[MACE-MPA-0+D3(BJ) (machine-learned potential)] Sc4AlN5 (space group R-3m) (remark: without LO-TO splitting): ω_max(Γ) = 688 cm^-1
[DFT-PBEsol] Ga4PAs2Sb (space group Cm): mean atomic volume = 24 Å^3/atom
[DFT (LDA)] Na3LiBr4 (space group P-43m, #215): mean atomic volume = 30 Å^3/atom
[MACE-MPA-0 (machine-learned potential)] AuCuFe2P2 (space group P-4m2): mean atomic volume = 14 Å^3/atom
[DFT (LDA)] Ti2CN (space group R-3m, #166), +2.25% biaxial strain in the (0001) plane: electronic density of states near the Fermi level (within about 0.2 eV) = 0.319 states/eV per atom, Fermi-surface average of vF = 6.004 10⁵ m/s, strain energy = 17.92 meV per atom, ⟨σ∥⟩ (tension positive) = 13.36 GPa
[DFT-PBEsol] cubic perovskite barium iridate: electronic density of states near the Fermi level (within about 0.2 eV) = 0.847 states/eV per atom
[PET-MAD-S 1.6 (machine-learned potential)] YSc5N6 (space group Pmmm, #47), -0.8% biaxial strain in the (001) plane: strain energy = 2.105 meV per atom, ⟨σ∥⟩ (tension positive) = -3.615 GPa
[DFT-PBE] SnGe5 (space group P3m1, #156): mean atomic volume = 26 Å^3/atom